{"compound": "CuLuO2", "space_group": "R-3m, rhombohedral", "method": "r2SCAN+U", "volume [Å³/atom]": 14.5}
{"compound": "Ge2O4Sc4Te", "space_group": "C2/c, monoclinic", "system": "spin-paired calculation", "method": "r²SCAN", "volume [Å³/atom]": 16.1}
{"compound": "Se10Sn4Y9", "space_group": "C2/m, monoclinic", "method": "r²SCAN", "net moment [μB/atom]": 0.00}
{"compound": "HgZnSn2P4", "space_group": "I-42m", "system": "temperature: 600, bands: hse06, carriers: holes, doping: 19", "method": "AMSET without the carriers' screening of phonons (r2SCAN's bands fitted to HSE06's, with spin-orbit coupling)", "Seebeck coefficient with 10¹⁹ holes per cm³ at 600 K by AMSET [μV/K]": 400, "peak power factor with holes at 600 K by AMSET [μW/(cm K²)]": 45.7, "peak power factor with holes at 600 K by AMSET along the best axis [μW/(cm K²)]": 46.3, "ratio of the best axis's peak power factor with holes at 600 K by AMSET to the worst axis's at that doping": 1.0, "peak figure of merit with holes at 600 K for an assumed lattice": 1.17}